Calculations on the (10-10) surface of FeCoNi2 (space group P-3m1) (6.4 Å film) with HSE06 hybrid DFT yield a density of states within about 0.2 eV of the Fermi level of 0.297 states/eV per atom, a spin polarisation near the Fermi level of -27.56 % and a largest spin moment on one atom of 3.272 μB. With PBEsol+D3(BJ), we obtain for the (100) surface of NpAsS (space group P4/nmm) (t_film = 7.6 Å) a density of states within about 0.2 eV of the Fermi level of 2.003 states/eV per atom, a spin polarisation near the Fermi level of 88.38 % and a largest spin moment on one atom of 3.360 μB. Calculations on the (10-10) surface of SnPd2Ca (space group P63/mmc) (t_film = 7.9 Å) with vdW-DF-C09 yield a density of states within about 0.2 eV of the Fermi level of 0.442 states/eV per atom. Calculations on the (001) surface of AuBa2O4 (space group I4/mmm) (t_film = 19.3 Å) with GGA-PBEsol yield a density of states within about 0.2 eV of the Fermi level of 0.137 states/eV per atom. Calculations on the (010) surface of RuSr3C4 (space group C2/m) (t_film = 7.5 Å) with GGA-PBEsol yield a density of states within about 0.2 eV of the Fermi level of 0.557 states/eV per atom. Calculations on the (110) surface of LaYAgCu (space group F-43m) (12.7 Å film) with r²SCAN+SOC yield a density of states within about 0.2 eV of the Fermi level of 0.847 states/eV per atom. Calculations on the (100) surface of PtMg2SrGe (space group I4mm) (t_film = 8.8 Å) with r²SCAN+SOC yield a density of states within about 0.2 eV of the Fermi level of 0.470 states/eV per atom. With r2SCAN meta-GGA, we obtain for the (010) surface of CoHfSi3 (space group Cmmm) (t_film = 10.2 Å) a density of states within about 0.2 eV of the Fermi level of 0.711 states/eV per atom. Calculations on the (110) surface of SnMoTi (space group I4/mmm) (t_film = 4.4 Å) with HSE06 hybrid DFT yield a density of states within about 0.2 eV of the Fermi level of 0.592 states/eV per atom. Calculations on the (001) surface of GaMnGe (space group I4/mmm) (t_film = 11.5 Å) with HSE06 hybrid DFT yield a density of states within about 0.2 eV of the Fermi level of 0.264 states/eV per atom, a spin polarisation near the Fermi level of -1.07 % and a largest spin moment on one atom of 3.653 μB. Calculations on the (111) surface of Ir3U (space group Pm-3m) (t_film = 11.6 Å) with GGA-PBEsol yield a density of states within about 0.2 eV of the Fermi level of 1.165 states/eV per atom. With r2SCAN meta-GGA, we obtain for Cr2Ti2C3 (space group R-3m) a density of states within about 0.2 eV of the Fermi level of 0.747 states/eV per atom. With TASK, we obtain for the (11-20) surface of CoLa2Ba (space group P-3m1) (t_film = 10.1 Å) a density of states within about 0.2 eV of the Fermi level of 1.075 states/eV per atom. With HISS, we obtain for the (10-10) surface of Rh3La2Ge (space group P63/mmc) (t_film = 4.9 Å) a density of states within about 0.2 eV of the Fermi level of 0.743 states/eV per atom. Calculations on a (101) surface slab of Co4Fe2CGe2 (film thickness ~12 Å, {111}-oriented with respect to the parent cubic axes, Pt in place of the outermost Co) with GGA-PBEsol yield a density of states within about 0.2 eV of the Fermi level of 0.849 states/eV per atom, a spin polarisation near the Fermi level of -8.63 % and a largest spin moment on one atom of 1.274 μB. Calculations on a (110) surface slab of Cr3V5 (≈8 Å thick, Cr → Fe substitution at the outermost Cr sites) with HSE06 hybrid DFT yield a density of states within about 0.2 eV of the Fermi level of 0.713 states/eV per atom. Calculations on MnFe2Ni (space group P3m1) with r2SCAN meta-GGA yield a density of states within about 0.2 eV of the Fermi level of 1.009 states/eV per atom, a mean Fermi velocity of 2.678 10⁵ m/s, a spin polarisation near the Fermi level of -70.36 % and a largest spin moment on one atom of 3.636 μB. With BEEF-vdW, we obtain for the (10-10) surface of Cu2YLiP2 (space group P-3m1) (t_film = 3.4 Å) a density of states within about 0.2 eV of the Fermi level of 0.300 states/eV per atom. With HSE06 hybrid DFT, we obtain for a (100) surface slab of PdNbHf (approximately 8 Å thick, indexed in the ordered unit cell, with Pt on the outermost Pd sites) a density of states within about 0.2 eV of the Fermi level of 0.565 states/eV per atom. With GGA-PBEsol, we obtain for Ru2CsAs2 (space group I4/mmm) a density of states within about 0.2 eV of the Fermi level of 0.659 states/eV per atom. Calculations on the (10-10) surface of WTaGe (space group P-62m) (t_film = 6.1 Å) with GGA-PBEsol yield a density of states within about 0.2 eV of the Fermi level of 0.661 states/eV per atom. Calculations on the (001) surface of VCr2Pt8 (space group Immm) (5.8 Å film) with r²SCAN+rVV10 yield a density of states within about 0.2 eV of the Fermi level of 0.741 states/eV per atom, a spin polarisation near the Fermi level of 48.47 % and a largest spin moment on one atom of 3.391 μB. Calculations on the (110) surface of TiNaCs2Br6 (space group Fm-3m) (t_film = 15.4 Å) with DFT-LDA yield a density of states within about 0.2 eV of the Fermi level of 0.740 states/eV per atom, a spin polarisation near the Fermi level of 100 % and a largest spin moment on one atom of 1.060 μB. With r2SCAN meta-GGA, we obtain for the (110) surface of Zn3WZr4 (space group P4/mmm) (t_film = 4.7 Å) a density of states within about 0.2 eV of the Fermi level of 0.957 states/eV per atom. Calculations on a (11-20) surface slab of CoRuNb (≈8 Å thick, Co → Ni substitution at the outermost Co sites) with HSE06 hybrid DFT yield a density of states within about 0.2 eV of the Fermi level of 0.504 states/eV per atom. With BLYP, we obtain for the (110) surface of RuCuAl3 (space group I4mm) (8.8 Å film) (remark: doubtful) a density of states within about 0.2 eV of the Fermi level of 0.394 states/eV per atom. With r²SCAN+rVV10, we obtain for the (110) surface of Al5Ni2Co2Ir (space group P4mm) (t_film = 4.1 Å) (remark: doubtful) a density of states within about 0.2 eV of the Fermi level of 0.541 states/eV per atom. Calculations on the (010) surface of Ag2GeS3 (space group Imm2) (t_film = 11.6 Å) with GGA-PBEsol yield a density of states within about 0.2 eV of the Fermi level of 0.084 states/eV per atom. Calculations on SrMgAuAg (space group R3m) with r²SCAN+SOC yield a density of states within about 0.2 eV of the Fermi level of 0.437 states/eV per atom and a mean Fermi velocity of 7.363 10⁵ m/s. With r2SCAN meta-GGA, we obtain for In3Pt2Ca3 (space group P-62m) a density of states within about 0.2 eV of the Fermi level of 0.534 states/eV per atom. With DFT-LDA, we obtain for a (100) surface slab of Mn2YGeSi (≈8 Å thick, Mn → Re substitution at the outermost Mn sites) a density of states within about 0.2 eV of the Fermi level of 0.830 states/eV per atom. With HSEsol, we obtain for the (11-20) surface of GaZnTi (space group P-6m2) (t_film = 16.7 Å) a density of states within about 0.2 eV of the Fermi level of 0.359 states/eV per atom.